Calculated properties

Task: estimate the HSE06@PBE result for a sheet of Hf2S3Se.
Answer: E_vac − E_VBM 6.5 eV

Task: estimate the rev-vdW-DF2 result for WTaS4 (P-6m2, #187) (-1.5% biaxial strain in the (0001) plane).
Answer: mean atomic volume 18 Å³ per atom

Task: estimate the PBEsol result for GaInN2 (P3m1, #156) (-1% uniaxial strain along [11-20]).
Answer: lowest zone-centre optic mode frequency (negative when imaginary) 104.4 cm^-1

Task: estimate the MACE-MPA-0 (machine-learned potential) result for Al3P2As (P3m1, #156).
Answer: mean atomic volume 21 Å³ per atom

Task: estimate the PET-OMAD-S (machine-learned potential) result for Sn2Cu2AuPd (Cmmm, #65).
Answer: ΔE_f -0.2 eV per atom

Task: estimate the r²SCAN result for zinc-blende SnGe.
Answer: ΔE_f 0.0 eV per atom

Task: estimate the r²SCAN+D3(BJ) result for Al2SeS (P3m1, #156) (+3% biaxial strain in the (0001) plane).
Answer: relative change in the (0001) interplanar spacing -1.730 %

Task: estimate the PBE result for H4PF (P63mc).
Answer: theoretical direct band gap 5.665 eV

Q: What does PBEsol give for TiWAg2S4 (P3m1) (at 1 GPa)?
A: The magnetic moment per atom is 0.0 Bohr magnetons per atom.

Task: estimate the PBEsol result for MoNbN2 (P3m1, #156).
Answer: density ρ 8.855 g cm⁻³, mean nearest-neighbour distance 2.179 Å, a-axis lattice constant 2.867 Å, unit cell dimension c 17.14 Å and ⟨d⟩ from the Nb site to its 6 NNs 2.207 Å

Task: estimate the r²SCAN result for cubic scandium mononitride.
Answer: ν_VRH 0.188, polycrystalline longitudinal sound velocity 10.14 km/s, polycrystalline shear wave velocity 6.288 km/s and Θ_D (elastic) 915.8 K
Experiment gives ScN (Fm-3m) a Debye temperature of 721 K.

Q: What does PBEsol give for In3AlAs3Bi (R3m, #160)?
A: The density of electronic states g(E) within roughly 0.2 eV on either side of the Fermi level is 0.100 states/eV per atom.

Q: What does LDA give for Mn2FeCo (Pmmm) (+1.5% biaxial strain in the (001) plane)?
A: The longest Fe–neighbour distance in the first coordination sphere is 2.782 Å and the relative change in the (001) interplanar spacing is -1.135 %.

Q: What does PBEsol give for TiZrSr2O6 (P4/mcc, #124) (remark: doubtful)?
A: The hole effective mass (harmonic mean over directions) is 2.163 m0.

Q: What does PBE give for ZrHfGe2O8 (I-4, #82) (+1.6% biaxial strain in the (001) plane, other dimensions held)?
A: The CBM effective mass is 0.77 m0.

Task: estimate the PBE result for orthorhombic bismuth nickelate (+2% biaxial strain in the (001) plane).
Answer: density of electronic states g(E) within roughly 0.4 eV on either side of the Fermi level 0.474 states/eV per atom